Calculated properties

## K2WOCl5 (space group I4mm), on the lattice of Rb2WOCl5
r²SCAN results
N(E) within ~0.2 eV of EF: 0.442 states/eV per atom

## rhombohedral Sr2PtAl (space group R3m), uniaxial strain ε = +2% along [11-20]
optB88-vdW results
N(E) within ~0.2 eV of EF: 0.810 states/eV per atom
mean magnitude of the group velocity on the Fermi surface: 4.200 10⁵ m/s
uniaxial normal stress (compression negative): 0.486 GPa